First-principles data

In at the Si position (In_Si) in VTiSiGe (Pmm2) (with 12.5% indium) was studied in GGA-PBEsol, where its density of states within about 0.4 eV of the Fermi energy equals 0.709 states/eV per atom. Cr (Im-3m) was studied in GGA-PBE (remark: doubtful), where its density of states within about 0.4 eV of the Fermi energy equals 0.765 states/eV per atom, its intraband plasma frequency ω_p (isotropic average) equals 7.016 eV and its mean ρ_0 × λ over crystal directions equals 6.001 10⁻¹⁶ Ω m².